First-principles data

When the etch reaction PdCl2(s) + HI(g) → PdClI(g) + HCl(g) of PdCl₂ (bulk) in Pnnm is calculated with HSE06-D3(BJ)//r2SCAN+rVV10 (remark: only r2SCAN+rVV10 has a lab check's verdict; another spin state is close in energy), the overall reaction energy per atom removed is 2.50 eV.
We ran RPBE//r2SCAN+rVV10 on the reaction Hf* + 4 F* + 2 Ga(NMe2)3(g) → Hf vacancy + HfF2(NMe2)2(g) + 2 GaF(NMe2)2(g) at a top Hf atom (originally bonded to 6 F) on HfF₄(1̄11) (1.78 nm² supercell) (remark: r2SCAN+rVV10 missed its lab check on which materials etch) and found that its overall reaction energy per atom removed is 1.77 eV.